| Compound | Space group | Method | Magnetic moment per atom [μB/atom] |
|---|---|---|---|
| Pb3(AsO4)2 | P21/c | r²SCAN | 0.00 |
| Lu$_5$CN$_4$ | I4/m | r²SCAN | 0.00 |